scalar-relativistic r2SCAN run on Cd–Tl pair (neutral atoms, isolated), different orbitals for different spins, lowest state found finished: 2M_S at R = 0.9 Å = 1, 2M_S at R = 1 Å = 1, 2M_S at R = 1.1 Å = 1, 2M_S at R = 1.2 Å = 1, 2M_S at R = 1.3 Å = 3, 2M_S at R = 1.4 Å = 3
RPBE on rescaled r2SCAN geometries run on vanadium disilicide (P6₂22), free-standing 0.63 nm thick (0001) film, 3 ML, T = 300 K, I ∥ [112̄0] (remark: not checked against measurements) finished: width-normalized ballistic conductance = 2.01 G₀/nm, ballistic conductance per unit area = 0.244 ×10¹⁵ S/m², conductance per unit cross section relative to bulk in the ballistic limit = 0.586, electrical conductivity normalized to the bulk value for the same constant relaxation time = 0.898, majority-spin fraction of the ballistic conductance = 33 %
r2SCAN+rVV10 run on free-standing rutile (P42/mnm) GeO₂(110) slab with 4 cation layers, clean slab (remark: not checked against measurements) finished: effective coordination number (ECoN) of cation layer 1, counted from the surface (average of the two surfaces) = 5.3, effective coordination number (ECoN) of cation layer 2, counted from the surface (average of the two surfaces) = 5.9
ωB97M-V without VV10//ωB97X-D3(BJ) run on gaseous GaMe2(PH3), name: dimethyl(phosphine)gallium finished: permanent electric dipole moment = 2.75 D
ωB97M-V//ωB97X-D3(BJ) run on EI fragmentation SiCl₂(PH₃) + e⁻ → [PH₃]⁺ + SiCl₂ + 2e⁻ (gas phase) (remark: not checked against measurements) finished: 0 K thermochemical limit for the reaction = 10.10 eV
one-shot HSE06 on r2SCAN+rVV10 orbitals and geometries run on freestanding HfO₂ membrane with (111) faces and 8 cation layers, derived from the polar oIII polymorph (Pca2_1), without surface passivation, polar axis along [001] (remark: not checked against measurements; the k-mesh can miss a band edge) finished: ionization energy (IE) of the surface toward which the polarization points = 4.32 eV, ionisation energy I of the surface with negative bound charge = 7.99 eV, E_vac − E_CBM at the positive polar face = 1.77 eV, E_vac − E_CBM at the negative polar face = 5.45 eV, calculated bandgap (counting any surface states) = 2.55 eV
r2SCAN+rVV10//rev-vdW-DF2 run on *CHC(O)CF₂O → *CHC(O)CFO + *F over Cu(111) (remark: not checked against measurements) finished: ΔE_r (each adsorbed species calculated separately) = -0.37 eV
rev-vdW-DF2 run on Si-terminated C49-TiSi₂(021) (lattice parameters a < c < b) covered with atomic fluorine, cell cross-section 1.36 nm^2 (remark: the surface itself rearranges; at best metastable in rev-vdW-DF2; may be far too high, as forms that rebuild the surface were set aside) finished: Φ at 22.1 adsorbates per nm² = 6.82 eV, average net Bader charge on each adsorbate at 22.1 nm^-2 = -0.84 e
DFT-HSE06 run on H interstitial near the amorphous Al₂O₃/bixbyite In₂O₃(001) interface, 4.9 Å from interface 2 in a-Al₂O₃, bonded to 1 O for q = +1 and to 2 Al for q = -1 (remark: one site in one model; a metastable level; this method missed its lab check; includes rebonding) finished: vertical level above valence band of bixbyite In2O3 (charge -1 to 0) = 0.57 eV, energy gained by relaxing the defect in charge state 0 from the geometry of charge state -1 = 1.88 eV, configuration-coordinate difference ΔQ between the 0 and -1 charge states = 4.2 amu^½ Å
scalar-relativistic r2SCAN run on an isolated pair of neutral Be and S atoms, lowest electronic state found, relative to the separate atoms (remark: not checked against measurements) finished: pair potential V(r) at r = 1.3 Å = 1.611 eV, pair potential V(r) at r = 1.4 Å = -1.038 eV, pair potential V(r) at r = 1.5 Å = -2.591 eV
HSE06 + one-dimensional multiphonon theory run on ordered Hf₀.₅Zr₀.₅O₂ (Pc), Cu_Hf center, N↑ − N↓ equivalent to 1 μB at q = -2 and 0 μB at q = -3 (remark: such values missed their lab check badly, and real capture can be far faster) finished: electron capture cross section by direct multiphonon emission at 300 K for the defect in charge state -2 = 3.6e-20 cm², electron capture cross section by direct multiphonon emission at 150 K for the defect in charge state -2 = 1.9e-21 cm², electron capture cross section by direct multiphonon emission at 450 K for the defect in charge state -2 = 1.8e-19 cm², electron trapping coefficient at 300 K via direct multiphonon emission, trap charge state -2 prior to capture = 3.1e-13 cm³/s, thermal activation energy of σ_n near 300 K, electron capture at q = -2 = 0.11 eV
ωB97M-V/C-PCM//B3LYP-D4 with no outer waters run on reaction [Cu(H₂O)₄]⁺ + C₂O₄²⁻ ⇌ [Cu(C₂O₄)(H₂O)]⁻ + 3 H₂O in aqueous solution, ligand, in any protonation state: oxalate (remark: the same calculation in ωB97M-V/SMD missed its lab check) finished: log K for binding at 25 °C = 13.0
DFT-r2SCAN run on interstitial H near the interface of SiO2 on 4H-SiC(1-100), 1.8 Å into the amorphous SiO2 from interface 1, bonded to 1 O at charge +1, bonded to 1 O at charge -1 (remark: one site in one model; the H stays a proton, with its electrons on the stack's own atoms; the same calculation in HSE06 missed its lab check) finished: U_eff (q = 0) = 0.29 eV
DFT-r2SCAN run on amorphous mixed oxide of indium, gallium and zinc in the atomic proportions 2:3:1, O atom (bonded to 1 In, 1 Ga and 1 Zn; 3.45 Å from the defect) at interstitial H (charge -1; as H on metal; nearest metals Zn at 1.6 Å, Ga at 2.6 Å, Ga at 2.7 Å, Ga at 3.1 Å and Ga at 3.1 Å) (remark: such values missed their lab check; a learned potential made the glass; usually not the lowest form at this charge; the sign means little, as η is near 1) finished: ¹⁷O NMR quadrupolar coupling parameter C_Q = -4.65 MHz, quadrupolar asymmetry parameter η_Q = 0.98
DFT (LDA) run on anatase TiO2, (001) film strained 50% of the way to the lattice of CaRuO3, space group I41/amd, the ideal anatase cell's axes a ≤ b, single domain at 0 K and fixed strain (remark: the same calculation in r2SCAN+rVV10 missed its lab check) finished: ΔD/(ε_0 ΔE) normal to the film between E = ±1 MV/cm = 27.3, field-induced polarization perpendicular to the film at 1 MV/cm = 2.33 μC/cm², dielectric energy storage density under a field of 1 MV/cm perpendicular to the film = 1.16 J/cm³
r2SCAN ΔSCF run on 2H-tungsten(IV) selenide, V_W–Hᵢ, 2H polytype, at the measured lattice, charge -1, atom: Se with 2 W at 2.48 Å, 2.6 Å from the defect (remark: such values missed their lab check, which had only other elements; the ground state's spin is unsure) finished: Se 3d core-level binding energy shift from the defect-free crystal = -1.35 eV, Se 3d BE shift due to initial-state effects, relative to the perfect lattice = -1.09 eV, final-state contribution to the Se 3d core-level shift relative to the perfect crystal = -0.26 eV